Q: What does HISS give for interstitial H near the interface of amorphous HfO2 on amorphous Al2O3 (1.4 Å into the amorphous Al2O3 from interface 2, bonded to 1 O at charge +1, bonded to 2 Hf at charge -1, Fermi level at the VBM of amorphous HfO2, against H2 molecules) (remark: one site in one model; not checked against measurements)?
A: The formation energy (charge +1) is -3.34 eV.

Q: What does HISS give for N on O's site in amorphous In-Ga-Zn oxide (In:Ga:Zn = 1:4:1) (at an O site originally bonded to Ga at 1.82 Å, Ga at 2.03 Å, Ga at 2.18 Å, In at 2.34 Å, Fermi level at the conduction band minimum, against ½N2 and ½O2) (remark: a learned potential made the glass; not checked against measurements, and a related check on crystals missed; one site in one model)?
A: The formation energy (charge +1) is 6.93 eV and the formation energy (charge -1) is 3.12 eV.

Q: What does HSE06 (relaxed in HSE06) give for fluorine interstitial (F_i) in amorphous In-Ga oxide with In:Ga = 1:1 (fluoride bridging three In atoms when the charge is -1, In–F bonds 2.17 Å, 2.24 Å and 2.33 Å long, EF at the conduction band bottom, F chemical potential taken from ½F2) (remark: a learned potential made the glass; not checked against measurements; one site in one model)?
A: The formation energy (charge -1) is -2.82 eV.

Q: What does rev-vdW-DF2 give for Al(CH3)2Cl2 adsorbed on Al/Rh-terminated RhAl(110) (remark: this method missed its lab check)?
A: The formation energy (against Al(s), CH4(g), HCl(g) and H2(g)) is -2.31 eV.

Q: What does rev-vdW-DF2 give for Mo(CH2CHCH2)(CO)/Mo(111) (remark: this method missed its lab check)?
A: The formation energy (against Mo(s), CH4(g), H2O(g) and H2(g)) is 2.36 eV.

Q: What does RPBE//rev-vdW-DF2 give for Ru(Me-amd)2(CO) adsorbed on Al-terminated RuAl(100) (Me-amd: N,N'-dimethylacetamidinate) (remark: the same calculation in rev-vdW-DF2 missed its lab check)?
A: The formation energy (against Ru(s), CH4(g), NH3(g), H2O(g) and H2(g)) is 11.11 eV.

Task: estimate the HSE06+D3(BJ) result for an O vacancy near the interface of amorphous SiO2 on monolayer MoS2 (1.8 Å inside amorphous SiO2 from interface 1, site coordinated by 2 Si, Fermi level at the valence band maximum of single-layer MoS2, relative to O2 molecules) (remark: one site in one model; not converged with the cell's size; not checked against measurements).
Answer: formation energy (charge +1) 6.12 eV

Q: What does RPBE//rev-vdW-DF2 give for atomic N adsorbed on Ru(0001) precovered with 9.8 CH per nm² (1.02 nm² cell) (remark: the same calculation in rev-vdW-DF2 missed its lab check on clean surfaces)?
A: The formation energy (against NH3(g) and H2(g)) is 0.81 eV and the change in adsorption energy from the clean surface (positive if weaker) is 0.76 eV.